Simulation summary

Within HSE06 hybrid DFT, the titanium-carbon pair (Ti_Hf–C_O) in ordered Hf0.5Zr0.5O2 (Pc, #7) (polar orthorhombic phase, Hf and Zr in alternate (001) planes, charge -1, spin 1/2, on the O site with 2 Hf and 1 Zr at a mean 2.11 Å, about C1 symmetry, nucleus: Zr with 6 O at 2.03 to 2.32 Å and 1 C at 2.27 Å, 2.27 Å from the atom with the most spin) (remark: hardly checked against measurements for such a metal; this charge is never the stable one; the isotropic part lacks core polarization) is found to have an anisotropic component (A∥ − A_iso)/2 of the ⁹¹Zr hyperfine tensor of -1.85 MHz.
The nitrogen-lanthanum pair (N_O–La_Zr) in monoclinic zirconium oxide (P21/c, #14) (charge +1, spin 1/2, on the O site with 3 Zr at a mean 2.09 Å, about C1 symmetry, nucleus: Zr with 7 O at 2.04 to 2.31 Å, 3.15 Å from the atom with the most spin) was studied in r2SCAN on HSE06 geometries (remark: the isotropic part lacks core polarization; in a test radical the isotropic part was over 25% off the all-electron value), where its anisotropic component (A∥ − A_iso)/2 of the ⁹¹Zr hyperfine tensor equals -2.76 MHz.